Formula & Symmetry & System & Functional & Remark & Result & observed \\
\hline
UGeTe & I4/mmm & - & r²SCAN & - & mean density of states in a window of roughly ±0.4 eV centred on E$_{F}$ 1.040 states/eV per atom; spin polarization around the Fermi energy 72.42 %; maximum atom-resolved spin moment 2.120 μB & ordered moment = 1.5 μB (UGeTe type, for U) \\
L12 Pt3Sn & Pm-3m & Zn substituting for Sn, 25% Zn & AM05 & - & mean density of states in a window of roughly ±0.4 eV centred on E$_{F}$ 0.508 states/eV per atom & - \\
TiPd$_{6}$In & P4/mmm & - & HSE & - & mean density of states in a window of roughly ±0.4 eV centred on E$_{F}$ 0.254 states/eV per atom & - \\
YPt$_{2}$Cu & I4/mmm & point defect Ta$_{\mathrm{Y}}$, 1/8 substitution & r²SCAN & - & mean density of states in a window of roughly ±0.4 eV centred on E$_{F}$ 0.326 states/eV per atom & - \\
Ta$_{5}$Mo & P4/mmm & neutral point defect Vac$_{\mathrm{Ta}}$ (site 1 of 3), 24-site supercell & GGA-PBEsol & - & mean density of states in a window of roughly ±0.4 eV centred on E$_{F}$ 1.125 states/eV per atom & - \\
U2PtC2 & I4/mmm & - & r²SCAN & - & mean density of states in a window of roughly ±0.4 eV centred on E$_{F}$ 1.078 states/eV per atom; spin polarization around the Fermi energy 63.24 %; maximum atom-resolved spin moment 1.311 μB & - \\
NbPd$_{2}$ & Immm & - & optB88-vdW & - & mean density of states in a window of roughly ±0.4 eV centred on E$_{F}$ 0.623 states/eV per atom & - \\
TiTaRu$_{6}$ & P4/mmm & neutral point defect Vac$_{\mathrm{Ru}}$ (next to 8 Ru, 2 Ta and 2 Ti), 32-site supercell & SG4 & - & mean density of states in a window of roughly ±0.4 eV centred on E$_{F}$ 1.145 states/eV per atom & - \\
RhPd$_{2}$In$_{4}$ & I4/mmm & neutral point defect Vac$_{\mathrm{Rh}}$, 28-site supercell & GGA-PBEsol & - & mean density of states in a window of roughly ±0.4 eV centred on E$_{F}$ 0.443 states/eV per atom & - \\
ZrWN$_{2}$ & P$\bar{6}$ & - & HSE03 & - & mean density of states in a window of roughly ±0.4 eV centred on E$_{F}$ 0.130 states/eV per atom & - \\
Nb$_{3}$SeS & Cmcm & - & MS2 & - & mean density of states in a window of roughly ±0.4 eV centred on E$_{F}$ 0.520 states/eV per atom & - \\
ordered Hf$_{0.75}$Ti$_{0.25}$Al$_{2}$ & R3m & point defect Zr$_{\mathrm{Ti}}$, 1/4 substitution & OFR2 & - & mean density of states in a window of roughly ±0.4 eV centred on E$_{F}$ 0.386 states/eV per atom & - \\
NaCl-type ytterbium monophosphide & - & neutral point defect H$_{\mathrm{i}}$, 32-site supercell & HSE & - & mean density of states in a window of roughly ±0.4 eV centred on E$_{F}$ 0.969 states/eV per atom & - \\
Ti$_{3}$Ir$_{2}$Si$_{3}$ & Cmcm & - & r²SCAN & - & mean density of states in a window of roughly ±0.4 eV centred on E$_{F}$ 0.608 states/eV per atom & - \\
Ti$_{4}$Mo$_{2}$Si$_{5}$ & C2/c & - & HSE & - & mean density of states in a window of roughly ±0.4 eV centred on E$_{F}$ 0.305 states/eV per atom & - \\
SrGa$_{2}$Al$_{6}$ & P4/mmm & - & HSE & - & mean density of states in a window of roughly ±0.4 eV centred on E$_{F}$ 0.354 states/eV per atom & - \\
mitrofanovite Pt$_{3}$Te$_{4}$ & - & point defect Ag$_{\mathrm{Pt}}$ (next to 3 Pt and 3 Te), 1/12 substitution & r²SCAN & - & mean density of states in a window of roughly ±0.4 eV centred on E$_{F}$ 0.318 states/eV per atom & - \\
YZrB4 & P6/mmm & - & HSE & - & mean density of states in a window of roughly ±0.4 eV centred on E$_{F}$ 0.195 states/eV per atom & - \\
RuTlTeO$_{6}$ & P312 & - & GGA-PBEsol & - & mean density of states in a window of roughly ±0.4 eV centred on E$_{F}$ 0.427 states/eV per atom; spin polarization around the Fermi energy -19.37 %; maximum atom-resolved spin moment 0.854 μB & - \\
CrIrGa2 & Fm-3m & - & GGA-PBEsol & - & mean density of states in a window of roughly ±0.4 eV centred on E$_{F}$ 0.635 states/eV per atom; spin polarization around the Fermi energy -28.10 %; maximum atom-resolved spin moment 2.795 μB & - \\
ZrTi$_{6}$N$_{7}$ & I4/mmm & point defect Cl$_{\mathrm{N}}$ (site 1 of 4), 14.3% Cl doping & DFT-LDA & - & mean density of states in a window of roughly ±0.4 eV centred on E$_{F}$ 0.456 states/eV per atom & - \\
Ge$_{2}$C & P2$_{1}$ & neutral point defect Vac$_{\mathrm{Ge}}$ (next to 2 C), 24-site supercell & LAK & - & mean density of states in a window of roughly ±0.4 eV centred on E$_{F}$ 0.177 states/eV per atom & - \\
MgZrCo$_{2}$ & Fm$\bar{3}$m & - & r²SCAN & - & mean density of states in a window of roughly ±0.4 eV centred on E$_{F}$ 0.429 states/eV per atom & - \\
Hf$_{3}$Ti$_{4}$CN$_{6}$ & R3m & - & HSE03 & - & mean density of states in a window of roughly ±0.4 eV centred on E$_{F}$ 0.298 states/eV per atom & - \\
Zr3NiIrPdAl3 & P-6 & - & GGA-PBEsol & - & mean density of states in a window of roughly ±0.4 eV centred on E$_{F}$ 0.480 states/eV per atom; mixing energy relative to Zr$_{3}$Ir$_{2}$PdAl$_{3}$ and Zr$_{3}$Ni$_{2}$PdAl$_{3}$ in the P$\bar{6}$2m structure -5.619 meV/atom & - \\
Mo$_{4}$Co$_{3}$ & Cmmm & - & r²SCAN & - & mean density of states in a window of roughly ±0.4 eV centred on E$_{F}$ 1.017 states/eV per atom & - \\
ZrBi & P4/nmm & - & r²SCAN & - & mean density of states in a window of roughly ±0.4 eV centred on E$_{F}$ 0.535 states/eV per atom & - \\
ordered Hf$_{1.5}$Ti$_{0.5}$CN & P4/mmm & neutral point defect N$_{\mathrm{C}}$ (next to 6 Hf), 32-site supercell & r²SCAN & - & mean density of states in a window of roughly ±0.4 eV centred on E$_{F}$ 0.297 states/eV per atom & - \\
TiRh$_{2}$Al & I4/mmm & neutral point defect Ti$_{\mathrm{Al}}$, 32-site supercell & r²SCAN+SOC & - & mean density of states in a window of roughly ±0.4 eV centred on E$_{F}$ 0.532 states/eV per atom & - \\
Fe$_{3}$Pt$_{6}$MnNi$_{2}$ & C2/m & - & r²SCAN+rVV10 & not the ground state & mean density of states in a window of roughly ±0.4 eV centred on E$_{F}$ 0.643 states/eV per atom; spin polarization around the Fermi energy -57.64 %; maximum atom-resolved spin moment 4.020 μB & - \\
Sc7Co2Se2 & Imm2 & - & GGA-PBEsol & - & mean density of states in a window of roughly ±0.4 eV centred on E$_{F}$ 0.866 states/eV per atom & - \\
TiAl$_{2}$ & I4$_{1}$/amd & point defect Zr$_{\mathrm{Ti}}$, 1/8 substitution & GGA-PBEsol & - & mean density of states in a window of roughly ±0.4 eV centred on E$_{F}$ 0.445 states/eV per atom & - \\